DFT results

- Hg2 Mg1 Te3 [P3m1, no. 156], Se-on-Te substitution (site 3 of 6), 1 out of 18: DFT (r2SCAN) a 4.615 Å, unit-cell edge length c 22.46 Å, average distance from the dopant site to its 4 nearest neighbors 2.694 Å, ΔV/V (per-atom volumes) -1.063 %
- As2 Cu1 Pd1 Sr2 [P-6m2, no. 187], Ba-on-Sr substitution, 1 out of 8: r2SCAN+rVV10 (remark: doubtful) near-Fermi-level density of states (DOS, window half-width ≈ 0.4 eV) 0.265 states/eV per atom
- Nb4 Se10 W1 [Cm, no. 8], neutral Se vacancy defect (site 3 of 10), 45-atom supercell, referenced to the pure elements: rev-vdW-DF2 (remark: doubtful: it includes the strain energy of another functional's geometry) E_f 3.6 eV
- N6 Ru1 Ti3 Zr2 [C2/m, no. 12], (010)-oriented surface, 13.8 Å slab: DFT (r2SCAN) mean nearest-neighbor separation 2.102 Å, extent of the slab's atomic coordinates along the surface normal 12.22 Å, minimum atomic pair distance r_min 1.971 Å